r2SCAN meta-GGA gives MgZnPt2O6 in R3 an E_form of -1.3 eV atom⁻¹.
SevenNet-0 (machine-learned potential) predicts that YAgSeS in P3m1, No. 156 has an atomic volume of 25 Å³/atom.
HSE06+D3 predicts that Hf3S4Se2 in P31m has an atomic volume of 24 Å³/atom.
PET-OMat-S (machine-learned potential) predicts that Hg5SeTe4 in I-4m2, No. 119 has an arithmetic mean of the Voigt and Reuss shear moduli of 13.70 GPa, a VRH-averaged elastic modulus E of 36.11 GPa, an elastic stiffness constant C11 of 56.09 GPa, an elastic stiffness constant C12 of 13.93 GPa, an elastic stiffness constant C13 of 28.65 GPa and an elastic stiffness constant C33 of 43.22 GPa.